{"compound": "bare Mo(110)", "system": "reaction C8H17S* → C8H17* + S* at a full inhibitor layer of 1-octanethiol (bound by OctSH → C8H17S* + ½ H2; 5.9 per nm²), 1.54 nm² cell", "method": "rev-vdW-DF2//r2SCAN+rVV10", "remark": "r2SCAN+rVV10 missed its lab check on layers' densities and losses", "activation barrier [eV]": 0.68}
{"compound": "hexagonal-phase La₂O₃(0001) hydroxylated to 10.0 OH groups/nm²", "system": "tetrakis(dimethylamido)hafnium adsorbed on a full inhibitor layer of butanethiol (bound by BuSH + OH* → C4H9S* + H2O; 5.8 per nm²), less one molecule per cell,, lateral cell area: 1.20 nm²", "method": "optB88-vdW//r2SCAN+rVV10", "remark": "not checked against measurements; the slab has a lower form; the surface has many forms, and lower ones may exist", "molecular adsorption energy, E(surface + molecule) − E(surface) − E(molecule) [eV]": -1.01}
{"compound": "amorphous Si₂N₂O surface terminated with 1.7 NH₂, 3.4 OH and 3.4 NH groups per nm²", "system": "reaction O-[C3H9Si]* + Ru(EtCp)2 → O-Ru(EtCp)* + [C3H9Si]EtCp (Ru(EtCp)2 = bis(ethylcyclopentadienyl)ruthenium) at a full inhibitor layer of (dimethylamino)trimethylsilane (bound by SiMe3(NMe2) + H* → SiC3H9* + C2H7N; 2.5 per nm²), less one molecule per cell,, lateral cell area: 1.18 nm²", "method": "ωB97M-V//r2SCAN+rVV10", "remark": "not checked against measurements; its edge-sharing tetrahedra may be unusually reactive; one patch of a glass that a learned potential made; the slab has a lower form", "ΔE_rxn (separated reactants → adsorbed products) [eV]": 3.05, "overall energy change of reaction from isolated reactants to isolated products [eV]": 3.67}
{"compound": "amorphous MoO₃ with a surface OH density of 4.1 per nm², a proxy for native molybdenum oxide, with the product of O-H* + MoO₂Br₂ → O-MoO₂Br* + HBr in place", "system": "reaction MoO2Br* + H2 → MoHOBr(OH)*, lateral cell area: 1.46 nm²", "method": "optB88-vdW//r2SCAN+rVV10", "remark": "not checked against measurements; one patch of a glass that a learned potential made; the precursor's own reaction is doubtful; the reference surface relaxed to a lower form", "ΔE_rxn (separated reactants → adsorbed products) [eV]": 0.46}
{"compound": "bare Ru(0001) surface", "system": "reaction [C6H17N2Si]* + Ru(acac)2(CO)2 → [C6H17N2Si]Ru(acac)2(CO)* + CO (Ru(acac)2(CO)2 = bis(acetylacetonato)dicarbonylruthenium) at a full inhibitor layer of bis(dimethylamino)dimethylsilane (bound by SiMe2(NMe2)2 → SiC6H17N2* + ½ H2; 1.9 per nm²), 10 Pa gas pressure, 1.57 nm² cell", "method": "transition-state theory on optB88-vdW//r2SCAN+rVV10", "remark": "not checked against measurements; from a constrained structure, not a true saddle; with estimated vibrations", "base-10 logarithm of the unimolecular rate constant from the adsorbed state in s⁻¹ at 250 °C": -7.0}
{"compound": "non-crystalline HfO₂ with 6.7 surface OH groups per square nanometer", "system": "tris(cyclopentadienyl)lanthanum adsorbed on a full inhibitor layer of butanethiol (bound by BuSH + OH* → C4H9S* + H2O; 3.3 per nm²), 10 Pa gas pressure, 1.19 nm² cell", "method": "transition-state theory on r2SCAN+rVV10", "remark": "not checked against measurements; one patch of a glass that a learned potential made; with estimated vibrations", "log10(θ) at adsorption-desorption equilibrium for the intact molecule, 250 °C, reactions ignored": -3.4}
{"compound": "non-crystalline Al₂O₃ with 7.2 surface OH groups per square nanometer", "system": "WOCl4 adsorbed on a full inhibitor layer of (dimethylamino)trimethylsilane (bound by SiMe3(NMe2) + H* → SiC3H9* + C2H7N; 2.7 per nm²), lateral cell area: 1.11 nm²", "method": "r2SCAN+rVV10", "remark": "not checked against measurements; one patch of a glass that a learned potential made; the slab has a lower form", "molecular adsorption energy, E(surface + molecule) − E(surface) − E(molecule) [eV]": -0.70}
{"compound": "(110)-oriented W with a (2×1) superstructure of O in threefold hollows (one O per two surface W atoms)", "system": "reaction Hf(NMe2)4 → Hf(NMe2)3* + NMe2* (Hf(NMe2)4 = tetrakis(dimethylamido)hafnium) at a full inhibitor layer of aniline (bound by aniline → C6H6N* + ½ H2; 3.5 per nm²), lateral cell area: 1.70 nm²", "method": "rev-vdW-DF2//r2SCAN+rVV10", "remark": "not checked against measurements; the inhibitors move aside, over an unknown barrier", "ΔE_rxn (separated reactants → adsorbed products) [eV]": 0.81}
{"compound": "bare Co(0001)", "system": "reaction C4H10O3P* + H2O → BuPO3H2 + OH* at a full inhibitor layer of butylphosphonic acid (bound by BuPO3H2 → PC4H10O3* + ½ H2; 5.4 per nm²), 1.47 nm² cell", "method": "rev-vdW-DF2//r2SCAN+rVV10", "remark": "r2SCAN+rVV10 missed its lab check on layers' densities and losses; a lower path may exist; a structure isn't fully relaxed", "activation energy from the adsorbed state [eV]": 0.92, "ETS relative to the separated reactants [eV]": 0.92}
{"compound": "bare TiN(100)", "system": "reaction Ru(tmm)(CO)3 → Ru(tmm)(CO)2* + CO* (Ru(tmm)(CO)3 = tricarbonyl(trimethylenemethane)ruthenium) at a full inhibitor layer of pinacolborane (bound by HBpin → HBpin*; 2.2 per nm²), less one molecule per cell,, 1.78 nm² cell, gas at 10 Pa", "method": "transition-state theory on optB88-vdW//r2SCAN+rVV10", "remark": "not checked against measurements; an unconfirmed saddle; its electronic state is in doubt; the inhibitors move aside, over an unknown barrier; with estimated vibrations", "Arrhenius activation energy at 250 °C, relative to the adsorbed state [eV]": 0.56, "base-10 logarithm of the unimolecular rate constant from the adsorbed state in s⁻¹ at 250 °C": 7.7, "log10(k_−1/s⁻¹) for the reverse step at 250 °C": 3.8, "log10(forward TOF / s⁻¹) at 250 °C, without the back reaction": 4.1}
{"compound": "bare Cu(110) surface", "system": "tricarbonyl(trimethylenemethane)ruthenium adsorbed on a full inhibitor layer of (dimethylamino)trimethylsilane (bound by SiMe3(NMe2) → SiC5H14N* + ½ H2; 1.9 per nm²), 10 Pa gas pressure, 1.08 nm² cell", "method": "transition-state theory on optB88-vdW//r2SCAN+rVV10", "remark": "not checked against measurements; with estimated vibrations", "log10(θ) at adsorption-desorption equilibrium for the intact molecule, 250 °C, reactions ignored": -6.6}
{"compound": "non-crystalline SiO₂ with 4.1 surface OH groups per square nanometer", "system": "dicarbonyl(cyclopentadienyl)(ethyl)ruthenium adsorbed on a full inhibitor layer of acetic acid (bound by AcOH + OH* → C2H3O2* + H2O; 3.4 per nm²), 10 Pa gas pressure, 1.45 nm² cell", "method": "transition-state theory on ωB97M-V//r2SCAN+rVV10", "remark": "not checked against measurements; one patch of a glass that a learned potential made; the slab has a lower form; with estimated vibrations", "log10(θ) at adsorption-desorption equilibrium for the intact molecule, 250 °C, reactions ignored": -7.3}
{"compound": "amorphous Si3N4 with 4.3 NH2 and 4.3 NH per nm², carrying the product of N-H* + MoO2(acac)2 → N-MoO2(acac)* + Hacac", "system": "reaction MoO2(acac)* + H2 → MoHO2* + Hacac, 2.33 nm² cell", "method": "r2SCAN+rVV10", "remark": "not checked against measurements; its edge-sharing tetrahedra may be unusually reactive; one patch of a glass that a learned potential made; the precursor's own reaction is doubtful; the reference surface relaxed to a lower form; the slab has a lower form", "activation energy from the adsorbed state [eV]": 1.37, "ETS relative to the separated reactants [eV]": 1.31, "ΔE_rxn (separated reactants → adsorbed products) [eV]": 1.00, "overall energy change of reaction from isolated reactants to isolated products [eV]": 1.42, "E_des of the gaseous product [eV]": 0.43}
{"compound": "w-CoO(0001) with a bridging OH density of 5.7 × 10¹⁴ cm⁻² (Co native oxide model)", "system": "reaction Ru(acac)2(CO)2 → Ru(acac)(CO)2* + acac* (Ru(acac)2(CO)2 = bis(acetylacetonato)dicarbonylruthenium), lateral cell area: 1.40 nm²", "method": "rev-vdW-DF2//r2SCAN+rVV10", "remark": "r2SCAN+rVV10 missed its lab check on barriers; a lower path may exist; this method nearly closes the oxide's gap", "ETS relative to the separated reactants [eV]": 0.53}
{"compound": "bare WC(0001), ending in W", "system": "reaction Ru(tmm)(CO)3 → Ru(tmm)(CO)2* + CO* (Ru(tmm)(CO)3 = tricarbonyl(trimethylenemethane)ruthenium) at a full inhibitor layer of (dimethylamino)trimethylsilane (bound by SiMe3(NMe2) → SiC4H12N* + CH3*; 1.1 per nm²), 0.88 nm² cell, gas at 10 Pa", "method": "transition-state theory on r2SCAN+rVV10", "remark": "not checked against measurements; the product can fall back, so it assumes a further step that takes 1 s; with estimated vibrations", "log10 of net reaction events per site per second at 150 °C, disregarding competing reactions": 3.0, "log10 of net reaction events per site per second at 250 °C, disregarding competing reactions": 2.5, "log10 of net reaction events per site per second at 350 °C, disregarding competing reactions": 2.2}
{"compound": "H-terminated Si₀.₅Ge₀.₅(100)-(2×1) (one H per dimer atom)", "system": "RuO4 adsorbed, 10 Pa gas pressure, 1.22 nm² cell", "method": "transition-state theory on r2SCAN+rVV10", "remark": "not checked against measurements; a lower, reacted state exists; one random arrangement of the alloy", "log10(θ) at adsorption-desorption equilibrium for the intact molecule, 250 °C, reactions ignored": -7.7}
{"compound": "hydroxylated m-ZrO₂(1̄11) surface (4.5 bridging OH/nm²)", "system": "reaction [C2H5O]* + Ru(tmm)(CO)3 → [C2H5O]Ru(tmm)(CO)2* + CO (Ru(tmm)(CO)3 = tricarbonyl(trimethylenemethane)ruthenium) at a full inhibitor layer of ethanol (bound by EtOH + OH* → C2H5O* + H2O; 4.5 per nm²), lateral cell area: 1.33 nm²", "method": "r2SCAN+rVV10", "remark": "not checked against measurements", "ΔE_rxn (separated reactants → adsorbed products) [eV]": 1.34, "overall energy change of reaction from isolated reactants to isolated products [eV]": 1.35}